r2SCAN meta-GGA gives InBiS₂ (space group R3̄m, rhombohedral) an atomic volume of 25.8 Å3/atom.